[r2SCAN+rVV10] a-Al₂SiO₅, reaction Si-O + H2 → Si-H + H-O of one molecule with one Si-O bond, at one 1.62 Å bond picked as typical, with the attacked Si bonded to 5 O, and the leaving O to 1 Si and 2 Al at angles of 93° and 132° to the bond (remark: not checked against measurements; a learned potential made the glass; the search is unsure in glasses with a metal): energy of the pre-reaction complex relative to the gas-phase molecule and the bare glass = 0.21 eV
[PBE0-D3(BJ) on r2SCAN+rVV10 geometries] a-Si₄O₅N₂, reaction Si-O + H2 → Si-H + H-O of one molecule with one Si-O bond, at one 1.69 Å bond picked for a low transition state, with the attacked Si bonded to 3 N and 1 O, and the leaving O to 2 Si at an angle of 94° to the bond (remark: not checked against measurements; a learned potential made the glass): energy of the pre-reaction complex relative to the gas-phase molecule and the bare glass = -0.10 eV
[r2SCAN on r2SCAN+rVV10 geometries] amorphous SiC:H with a hydrogen content of 42 at.% (simulation cell Si₄₀C₄₄H₆₀), reaction Si-H + HBr → Si-Br + H2 of one molecule with one Si-H bond, at one 1.49 Å bond picked for a low product, with the attacked Si bonded to 1 H and 3 C, and the leaving H to 1 Si (remark: not checked against measurements; the glass is a bond-switching model): energy of the pre-reaction complex relative to the gas-phase molecule and the bare glass = 0.59 eV
[PBE0-D3(BJ) on r2SCAN+rVV10 geometries] a-GeSe₂, reaction Ge-Se + H2O → Ge-OH + H-Se of one molecule with one Ge-Se bond, at one 2.4 Å bond picked as typical, with the attacked Ge bonded to 4 Se, and the leaving Se to 2 Ge at an angle of 101° to the bond (remark: not checked against measurements; a learned potential made the glass): energy of the pre-reaction complex relative to the gas-phase molecule and the bare glass = -0.36 eV
[r2SCAN on r2SCAN+rVV10 geometries] porous organosilicate glass (SiCOH) with two methyl groups to three Si (modelled as Si27C18O45H54), reaction Si-CH3 + H2S → Si-SH + CH4 of one molecule with one Si-CH3 bond, at one 1.84 Å bond picked as typical, with the attacked Si bonded to O at 1.62, O at 1.62, O at 1.64 and C at 1.84 Å, and the leaving C to H at 1.09, H at 1.09, H at 1.09 and Si at 1.84 Å at angles of 111°, 111° and 111° to the bond (remark: not checked against measurements; the glass is a bond-switching model): energy of the pre-reaction complex relative to the gas-phase molecule and the bare glass = -0.14 eV
[r2SCAN+rVV10] amorphous SiO₂ with one OH group per six Si atoms (Si₃₆O₇₅H₆ model), reaction Si-O + HBr → Si-Br + H-O of one molecule with one Si-O bond, at one 1.61 Å bond picked as typical, with the attacked Si bonded to 4 O, and the leaving O to 2 Si at an angle of 156° to the bond (remark: not checked against measurements; the glass is a bond-switching model): energy of the pre-reaction complex relative to the gas-phase molecule and the bare glass = -0.09 eV
[PBE0-D3(BJ) on r2SCAN+rVV10 geometries] a-InGaZnO₄, reaction Ga-O + CH3OH → Ga-OCH3 + H-O of one molecule with one Ga-O bond, at one 1.84 Å bond picked for a low transition state, with the attacked Ga bonded to 4 O, and the leaving O to 3 Ga at angles of 114° and 152° to the bond (remark: not checked against measurements; a learned potential made the glass; the search is unsure in glasses with a metal): energy of the pre-reaction complex relative to the gas-phase molecule and the bare glass = 0.48 eV
[PBE0-D3(BJ) on r2SCAN+rVV10 geometries] a-As₂Se₃, reaction As-As + HCl → As-Cl + H-As of one molecule with one As-As bond, at one 2.5 Å bond picked as typical, with the attacked As bonded to 2 Se and 1 As, and the leaving As to 2 Se and 1 As at angles of 89° and 101° to the bond (remark: not checked against measurements; a learned potential made the glass): energy of the pre-reaction complex relative to the gas-phase molecule and the bare glass = 0.03 eV
[rev-vdW-DF2 on r2SCAN+rVV10 geometries] amorphous SiO2 of low density, reaction Si-O + NH3 → Si-NH2 + H-O of one molecule with one Si-O bond, at one 1.61 Å bond picked as typical, with the attacked Si bonded to 4 O, and the leaving O to 2 Si at an angle of 146° to the bond (remark: not checked against measurements; the glass is a bond-switching model; the starting state may be no true minimum): energy of the pre-reaction complex relative to the gas-phase molecule and the bare glass = -0.39 eV
[PBE0-D3(BJ) on r2SCAN+rVV10 geometries] a-Al₃O₃N, reaction Al-O + H2 → Al-H + H-O of one molecule with one Al-O bond, at one 1.74 Å bond picked for a low transition state, with the attacked Al bonded to 3 O and 1 N, and the leaving O to 3 Al at angles of 117° and 126° to the bond (remark: not checked against measurements; a learned potential made the glass; the search is unsure in glasses with a metal): energy of the pre-reaction complex relative to the gas-phase molecule and the bare glass = 0.47 eV
[r2SCAN+rVV10] a-ZnSnO₃, reaction Zn-O + H2 → Zn-H + H-O of one molecule with one Zn-O bond, at one 2.07 Å bond picked as typical, with the attacked Zn bonded to 4 O, and the leaving O to 3 Zn and 1 Sn at angles of 80°, 109° and 125° to the bond (remark: not checked against measurements; a learned potential made the glass; other bonds change too; the search is unsure in glasses with a metal; the energy may include a settling of the glass): energy of the pre-reaction complex relative to the gas-phase molecule and the bare glass = 0.59 eV
[rev-vdW-DF2 on r2SCAN+rVV10 geometries] a-Hf₂Si₂O₅N₂, reaction Si-O + H2 → Si-H + H-O of one molecule with one Si-O bond, at one 1.59 Å bond picked as typical, with the attacked Si bonded to 2 O and 2 N, and the leaving O to 1 Si and 1 Hf at an angle of 171° to the bond (remark: not checked against measurements; a learned potential made the glass; the search is unsure in glasses with a metal): energy of the pre-reaction complex relative to the gas-phase molecule and the bare glass = -0.25 eV
[r2SCAN+rVV10] silicon-rich amorphous SiN:H containing 13 at.% hydrogen (modeled as Si₅₂N₅₆H₁₆), reaction Si-Si + HCl → Si-Cl + H-Si of one molecule with one Si-Si bond, at one 2.44 Å bond picked as typical, with the attacked Si bonded to 3 N and 1 Si, and the leaving Si to 3 N and 1 Si at angles of 90°, 114° and 119° to the bond (remark: not checked against measurements; the glass is a bond-switching model): energy of the pre-reaction complex relative to the gas-phase molecule and the bare glass = 3.83 eV
[rev-vdW-DF2 on r2SCAN+rVV10 geometries] amorphous carbon-doped silicon oxide (SiCOH) with a methyl/Si molar ratio of one third (represented by Si₃₀C₁₀O₅₅H₃₀), reaction Si-O + CH3OH → Si-OCH3 + H-O of one molecule with one Si-O bond, at one 1.64 Å bond picked as typical, with the attacked Si bonded to 3 O and 1 C, and the leaving O to 2 Si at an angle of 132° to the bond (remark: not checked against measurements; the glass is a bond-switching model): energy of the pre-reaction complex relative to the gas-phase molecule and the bare glass = -0.39 eV
[r2SCAN on r2SCAN+rVV10 geometries] borophosphosilicate glass with three B and two P to 14 Si (modelled as Si28B6P4O75), reaction B-O + HBr → B-Br + H-O of one molecule with one B-O bond, at one 1.36 Å bond picked as typical, with the attacked B bonded to 3 O, and the leaving O to 1 B and 1 Si at an angle of 137° to the bond (remark: not checked against measurements; the glass is a bond-switching model): energy of the pre-reaction complex relative to the gas-phase molecule and the bare glass = 0.48 eV
[rev-vdW-DF2 on r2SCAN+rVV10 geometries] a-HfAl₂O₅, reaction Al-O + H2 → Al-H + H-O of one molecule with one Al-O bond, at one 1.79 Å bond picked as typical, with the attacked Al bonded to 4 O, and the leaving O to 1 Al and 2 Hf at angles of 120° and 128° to the bond (remark: not checked against measurements; a learned potential made the glass; the search is unsure in glasses with a metal): energy of the pre-reaction complex relative to the gas-phase molecule and the bare glass = 0.29 eV
[rev-vdW-DF2 on r2SCAN+rVV10 geometries] a-HfSiO₄, reaction Si-O + NH3 → Si-NH2 + H-O of one molecule with one Si-O bond, at one 1.59 Å bond picked for a low product, with the attacked Si bonded to 4 O, and the leaving O to 1 Si and 1 Hf at an angle of 103° to the bond (remark: not checked against measurements; a learned potential made the glass; the search is unsure in glasses with a metal): energy of the pre-reaction complex relative to the gas-phase molecule and the bare glass = -0.34 eV
[r2SCAN+rVV10] a-GeSe, reaction Ge-Ge + NH3 → Ge-NH2 + H-Ge of one molecule with one Ge-Ge bond, at one 2.47 Å bond picked as typical, with the attacked Ge bonded to 2 Se and 2 Ge, and the leaving Ge to 2 Se and 2 Ge at angles of 91°, 102° and 151° to the bond (remark: not checked against measurements; a learned potential made the glass): energy of the pre-reaction complex relative to the gas-phase molecule and the bare glass = -0.05 eV